DFT results

| formula | symmetry | method | remark | total magnetic moment per atom [Bohr magnetons per atom] |
|---|---|---|---|---|
| Cd2 Cu1 O3 | Immm, orthorhombic | r²SCAN+U | - | 0.0 |
| Au2 Mn2 O5 | P2/m, monoclinic | r²SCAN+U | - | 0.8 |
| C1 Cr1 Ni1 | Pmn2_1, orthorhombic | r2SCAN | - | 0.0 |
| CaV2O6 | C2/m | r²SCAN+rVV10 | - | 0.0 |
| Ba3 N4 Sn3 | P-1, triclinic | r2SCAN | - | 0.0 |
| B1 Ge1 O5 Sc1 | Cc, monoclinic | r2SCAN | - | 0.0 |
| Nb2CoB2 | P4/mbm | r2SCAN | - | 0.4 |
| O5 Pt1 Sn3 | Cm, monoclinic | r²SCAN+rVV10 | - | 0.0 |
| Zr3MoN6 | P42/nnm | r2SCAN | - | 0.0 |
| B5 Hf1 O20 Ta3 W1 | I4_1md, tetragonal | HSE06 | - | 0.0 |
| Cr2 O6 Tc1 | P-31m, trigonal | r²SCANh | the magnetic order is undecided | 0.1 |
| Fe2SeS2 | R-3m | r²SCAN+rVV10 | - | 0.0 |
| Fe3 O6 Sc1 | C2/c, monoclinic | r²SCAN+U | - | 0.0 |
| HfCoP | Pnma | r2SCAN | - | 0.0 |
| C3 Hf2 Nb2 | C2/m, monoclinic | r2SCAN | - | 0.0 |
| Ge3 Mg1 Mn4 | Cmmm, orthorhombic | r2SCAN | - | 0.0 |